According to detailed balance with unit sticking on rev-vdW-DF2, MoO$_{2}$F$_{2}$ on Mo(321) (remark: this method missed its lab check on binding energies; some starts fell apart, so it may be short-lived) has a log10 of the desorption rate constant in s⁻¹ at 200 °C of -36.3, a log10 of the desorption rate constant in s⁻¹ at 300 °C of -26.8 and a log10 of the desorption rate constant in s⁻¹ at 400 °C of -20.1.